Computed values

- CaAl2Si2 (space group P63/mmc), As_Si center, 1 in every 12 substituted: DFT-r2SCAN substitution energy -1.05 eV
- AsSBr (space group P21/m), Ge_As center, 1 in every 8 substituted: r2SCAN+D3(BJ)-ATM (remark: doubtful: a missing or small moment may come from starting with too little spin, or none) substitution energy 0.08 eV
- Rb2Mo3As3 (space group P-6m2), Cs substituting for Rb (site 1 of 2), 1 in 8: BEEF-vdW substitution energy -0.08 eV
- CsCl-type TiRu, Si_Ti center, 1 in every 16 substituted: BEEF-vdW (remark: doubtful: it includes the strain energy of another functional's geometry) substitution energy -0.21 eV